At the r2SCAN level, the 3d core orbital of ruthenium in Ru3Mo (space group P-6m2, no. 187) (reference: ruthenium, in space group 194) shows an EB referred to the Fermi level of 279.80 eV, a core-level shift of -0.20 eV, an initial-state component of the XPS chemical shift of -0.21 eV and a core-level shift due to final-state effects of 0.01 eV.
According to r2SCAN, the 1s core orbital of nitrogen in MoTaN (space group P4/nmm, no. 129) (reference: TiN, in space group 225) has an EB referred to the Fermi level of 397.92 eV, a core-level shift of 0.75 eV, an initial-state component of the XPS chemical shift of 0.59 eV and a core-level shift due to final-state effects of 0.16 eV.
According to HSE06, the 4f7/2 core orbital of platinum in 1T-PtSe2 has an EB referred to the Fermi level of 72.05 eV.
At the r2SCAN level, the 3d core orbital of germanium in AuScGe (space group P63mc, no. 186) (reference: germanium, in space group 227) shows an EB referred to the Fermi level of 29.56 eV, a core-level shift of 0.20 eV, an initial-state component of the XPS chemical shift of 0.41 eV and a core-level shift due to final-state effects of -0.22 eV.
According to HSE06, the 3d5/2 core orbital of tin in SnAg2Ba (space group R-3m, no. 166) has an EB referred to the Fermi level of 482.18 eV.
At the r2SCAN level, the 2p core orbital of copper in Cu4Hf3Si2 (space group P-62m, no. 189) (reference: copper, in space group 225) shows an EB referred to the Fermi level of 933.30 eV, a core-level shift of 0.60 eV, an initial-state component of the XPS chemical shift of 0.82 eV and a core-level shift due to final-state effects of -0.22 eV.
According to r2SCAN, the 2p core orbital of nickel in Ni9SrP5 (space group P63/mmc, no. 194) (reference: NiAl, in space group 221) has an EB referred to the Fermi level of 852.84 eV, a core-level shift of 0.04 eV, an initial-state component of the XPS chemical shift of 0.17 eV and a core-level shift due to final-state effects of -0.13 eV.
At the r2SCAN level, the Hf 4f core level of Hf5Si4 (space group P41212) (reference: hafnium, in space group 194) shows an EB referred to the Fermi level of 13.87 eV, a core-level shift of -0.33 eV, an initial-state component of the XPS chemical shift of -0.44 eV and a core-level shift due to final-state effects of 0.11 eV.
At the HSE06 level, the Zr 3d5/2 core level of Zr2Al4C5 (space group R-3m) shows an EB referred to the Fermi level of 178.28 eV.
According to HSE06, the Sc 2p3/2 core level of Sc2AlSi2 (space group P4/mbm) has an EB referred to the Fermi level of 398.33 eV.
At the r2SCAN level, the 3d core orbital of antimony in Sc6SbS4 (space group Cmcm, no. 63) (reference: antimony, in space group 166) shows an EB referred to the Fermi level of 527.77 eV, a core-level shift of -0.43 eV, an initial-state component of the XPS chemical shift of -0.62 eV and a core-level shift due to final-state effects of 0.20 eV.
According to r2SCAN, the B 1s core level of Mg2Rh5GaB2 (space group P4/mbm) (reference: ZrB2, in space group 191) has an EB referred to the Fermi level of 188.11 eV, a core-level shift of 0.21 eV, an initial-state component of the XPS chemical shift of 0.49 eV and a core-level shift due to final-state effects of -0.28 eV.